When SrMg2O3 in Immm is calculated with PBEsol, the formation enthalpy is -2.73 eV per atom. We ran SCAN on Al<sub>6</sub>Ir<sub>2</sub>CoNb<sub>3</sub> in Cmmm, No. 65 (remark: doubtful: it includes the strain energy of another functional's geometry) and found that its formation enthalpy is -0.73 eV per atom. When Al<sub>7</sub>Cu in Cmmm, No. 65 is calculated with HSE06, the formation enthalpy is -0.01 eV per atom. We ran mBEEF on Hg<sub>4</sub>S<sub>3</sub>Se in Pmm2, No. 25 (remark: doubtful: it includes the strain energy of another functional's geometry) and found that its formation enthalpy is -0.17 eV per atom. We ran PET-MAD-S 1.6 (machine-learned potential) on SnLa<sub>4</sub>P in P4/mmm, No. 123 and found that its formation enthalpy is -0.79 eV per atom. When Ba<sub>2</sub>CsO<sub>6</sub>At in R-3, No. 148 is calculated with BEEF-vdW, the formation enthalpy is -1.72 eV per atom. When NbNi2 in Fd-3m is calculated with vdW-DF, the formation enthalpy is -0.17 eV per atom. We ran r2SCAN on AlSn<sub>3</sub>Ca<sub>2</sub> in Cm, No. 8 and found that its formation enthalpy is -0.43 eV per atom. When BaCdGe in P63/mmc is calculated with HSE06 (remark: doubtful: it includes the strain energy of another functional's geometry), the formation enthalpy is -0.53 eV per atom. We ran r2SCAN on ZnCdRbCsF<sub>6</sub> in F-43m, No. 216 and found that its formation enthalpy is -2.76 eV per atom. When VTe<sub>2</sub> in P-3m1, No. 164 is calculated with RPA@PBEsol (remark: doubtful: it includes the strain energy of another functional's geometry), the formation enthalpy is -0.40 eV per atom. When GaAlRh<sub>4</sub>Si<sub>4</sub> in C2/m, No. 12 is calculated with r²SCAN+rVV10 (remark: doubtful: it includes the strain energy of another functional's geometry), the formation enthalpy is -0.65 eV per atom.